DFT results

Q: What does DFT-r2SCAN give for Ga2PoS4 [No. 87]?
A: The electron density of states mass is 1.1 m_e, the effective density of conduction states at 300 K is 2.8e+19 per cm³, the distance to the next conduction band is 0.42 eV, the hole mass is 1.2 m_e, the hole density of states mass is 1.8 m_e and the effective density of valence states at 300 K is 5.9e+19 per cm³.